| compound | symmetry | system | functional | remark | result |
|---|---|---|---|---|---|
| Fe$_{2}$CuCo$_{2}$NiCdGa | #25 | superlattice period 1 + 1 | r2SCAN | doubtful: it includes the strain energy of another functional's geometry | formation energy 0.03 eV/atom |
| Zn$_{2}$Si | #225 | - | r2SCAN | - | volume 16.6 Å3/atom |
| Ta$_{2}$VMn | #123 | - | r2SCAN | - | average DOS within approximately ±0.4 eV of the Fermi level 0.850 states/eV per atom |
| SrMgNiPdSi$_{2}$ | #13 | superlattice period 2 + 2 | r2SCAN | - | average DOS within approximately ±0.4 eV of the Fermi level 0.420 states/eV per atom |